BaAg2InSe4 (I-42m) / MS0 / formation energy per atom -0.79 eV per atom
AuSn2Bi (R-3m) / BLYP / formation energy per atom 0.11 eV per atom